Computed values

| compound | space group | functional | result |
|---|---|---|---|
| zirconium monofluoride (ZrF) | R-3m | r2SCAN+rVV10 | Zr–F nearest-neighbor distance 2.27 Å |
| LaMg4Pt2 | P4_2/mnm | r2SCAN meta-GGA | Mg–Pt nearest-neighbor distance 2.72 Å; La–Pt nearest-neighbor distance 3.10 Å |
| Cs2LiInBi2 | Ibam | r2SCAN+rVV10 | In–Bi nearest-neighbor distance 2.99 Å; Li–Bi nearest-neighbor distance 3.06 Å; Cs–Bi nearest-neighbor distance 3.85 Å |
| BaSF6 | C2 | r2SCAN meta-GGA | S–F nearest-neighbor distance 1.59 Å; Ba–F nearest-neighbor distance 2.56 Å |
| Ba2Mn2S5 | C2/m | r2SCAN meta-GGA | Mn–S nearest-neighbor distance 2.28 Å; Ba–S nearest-neighbor distance 3.26 Å |
| Cs2TlSb | Imm2 | r2SCAN+rVV10 | Tl–Sb nearest-neighbor distance 2.98 Å; nearest-neighbour Cs–Cs distance 3.87 Å |
| Sr4Pt9Al13 | P-6m2 | r2SCAN meta-GGA | Pt–Al nearest-neighbor distance 2.49 Å; Sr–Pt nearest-neighbor distance 3.22 Å |
| Ba2CuMgV2F14 | C2/c | r2SCAN+U | V–F nearest-neighbor distance 1.89 Å; Cu–F nearest-neighbor distance 1.92 Å; Mg–F nearest-neighbor distance 2.07 Å; Ba–F nearest-neighbor distance 2.64 Å |